Computed values

[HSE06 on r²SCAN geometries] amorphous InGaZnO4 (cooled at 270 K/ps), O atom (neighbours Ga at 1.82 Å (which has 3 O), Ga at 1.84 Å (4 O), Zn at 1.99 Å (4 O); 3.02 Å from the defect) at an O vacancy (charge +1; the missing O was bonded to 1 In, 1 Ga and 1 Zn; nearest metals Zn at 1.7 Å, Ga at 2.1 Å, In at 2.5 Å, Ga at 3.2 Å and Ga at 3.5 Å) (remark: not checked against measurements; a learned potential made the glass; this form is never the stable one in HSE06): isotropic component of the ¹⁷O hyperfine tensor = -19.0 MHz, ¹⁷O hyperfine principal value (smallest in magnitude) = -7.5 MHz, intermediate-magnitude principal value of the ¹⁷O hyperfine tensor = -8.0 MHz, largest-magnitude principal value of the ¹⁷O hyperfine tensor = -41.6 MHz
[HSE06 on r²SCAN geometries] amorphous In-Ga-Zn oxide (In:Ga:Zn = 4:1:1), O atom (neighbours Zn at 1.97 Å (which has 4 O), In at 2.16 Å (5 O), In at 2.21 Å (4 O), In at 2.29 Å (6 O); 2.87 Å from the defect) at an O vacancy (charge +1; the missing O was bonded to 3 In and 2 Zn; nearest metals In at 2.4 Å, Zn at 2.4 Å, In at 2.5 Å, Zn at 2.5 Å and In at 2.6 Å) (remark: not checked against measurements; a learned potential made the glass; it may ionize in a larger cell; this form is never the stable one in HSE06): isotropic component of the ¹⁷O hyperfine tensor = -75.7 MHz, ¹⁷O hyperfine principal value (smallest in magnitude) = -64.1 MHz, intermediate-magnitude principal value of the ¹⁷O hyperfine tensor = -64.3 MHz, largest-magnitude principal value of the ¹⁷O hyperfine tensor = -98.7 MHz